First-principles data

r2SCAN meta-GGA gives TiPtP [P-62m] a unscreened plasma energy of free electrons of 2.61 eV, a least unscreened plasma energy over polarisations of 2.52 eV, a lowest plasmon of 21.25 eV, a sunlight absorbed by an opaque piece of 48 %, a daylight through a 10 nm film of 22 % and a width of hyperbolic range of 0.00 eV.
r2SCAN with spin–orbit coupling gives CrH2C4PO4 [Cmce] a r2SCAN gap with the coupling of 2.23 eV.
r2SCAN+rVV10 predicts that YSnBi2 [P4/mmm] has a permittivity at 633 nm (ε1) of -8.3 and a permittivity at 633 nm (ε2) of 20.
r2SCAN meta-GGA predicts that Ir7Pt [Fm-3m] has a colour CIELAB (L*) of 89, a colour CIELAB (a*) of 1, a colour CIELAB (b*) of 0.00 and a colour CIELAB (C*) of 1.
HSE06 hybrid DFT predicts that AgCo(SO4)2 [C2/m] has a calculated band gap of 0.86 eV.
r2SCAN+rVV10 gives HgCd3Br8 [R-3m] an electrons per atom (filled shells, Hg 5d) of 10, a band centre from the valence band top (filled shells, Hg 5d) of -5.54 eV, an electrons per atom (filled shells, Cd 4d) of 10, a band centre from the valence band top (filled shells, Cd 4d) of -7.24 eV, an electrons per atom (filled shells, Br 4p) of 5.6 and a band centre from the valence band top (filled shells, Br 4p) of -1.64 eV.
r2SCAN meta-GGA predicts that Zr5Ru4Ag [P4/mmm] has a shear modulus of 69.0 GPa, a Young's modulus of 182 GPa, a Poisson ratio of 0.32, a density of 8.98 g/cm³, a hydrostatic bulk modulus of 167 GPa and a universal anisotropy index of 0.26.
r2SCAN meta-GGA predicts that Cu2CdGeSe3S [Cm] has an elastic constant (C11) of 110 GPa, an elastic constant (C12) of 36.6 GPa, an elastic constant (C13) of 56.1 GPa, an elastic constant (C22) of 114 GPa, an elastic constant (C23) of 55.2 GPa and an elastic constant (C33) of 83.4 GPa.
r2SCAN meta-GGA predicts that Ra3Al2Ge2 [Immm] has a mean Bader basin volume (Ra) of 36.2 Å³, a mean Bader basin volume (Al) of 22.5 Å³ and a mean Bader basin volume (Ge) of 43.6 Å³.
r2SCAN meta-GGA gives CrRh2Te4 [C2/m] a largest spin moment within a sphere of 3.55 μB.
r2SCAN+rVV10 gives SnSbS2Br [P21/m] an electron density of states mass of 0.37 m_e, an effective density of conduction states at 300 K of 5.7e+18 per cm³, a distance to the next conduction band of 0.93 eV, a hole mass of 1.6 m_e, a hole density of states mass of 3.0 m_e and an effective density of valence states at 300 K of 1.3e+20 per cm³.
r2SCAN+rVV10 gives ZnIn2Cl2F2 [C2/m] an electron mass (along b) of 0.26 m_e, an electron mass (at 9° from a) of 1.1 m_e and an electron mass (at 9° from the normal to the ab plane) of 5.0 m_e.
r2SCAN meta-GGA gives SmCoSb3 [Pbcm] (remark: 4f levels left out) a calculated band gap of 0.00 eV.
r2SCAN meta-GGA gives InGa4Al [C2/m] a width of hyperbolic range of 0.00 eV and a mean interband ε2 from 800 to 2500 nm of 64.
r2SCAN meta-GGA predicts that Pd8AlSb2 [C2/m] has an electrons per atom (filled shells, Pd 4d) of 9.4, a band centre from the Fermi level (filled shells, Pd 4d) of -2.94 eV, an electrons per atom (filled shells, Al 3p) of 2.1, a band centre from the Fermi level (filled shells, Al 3p) of -3.56 eV, an electrons per atom (filled shells, Sb 5s) of 1.5 and a band centre from the Fermi level (filled shells, Sb 5s) of -10.25 eV.
r2SCAN+rVV10 predicts that C13HF9N2 [P-1] has a mean electron mass of 34.00 electron masses.